Simulation summary

DFT-HSE06 predicts that a La-on-Hf substitution next to a Si-on-Hf substitution in monoclinic HfO2 (charge 0, spin 1/2, about C1 symmetry, nucleus: Hf with 7 O at 2.01 to 2.27 Å, 2.14 Å from the atom with the most spin) (remark: a lower, rearranged state exists; the isotropic part lacks core polarization) has an isotropic ¹⁷⁷Hf hyperfine coupling a of -20.6 MHz and an axial ¹⁷⁷Hf hyperfine coupling b (A∥ = a + 2b) of 0.80 MHz.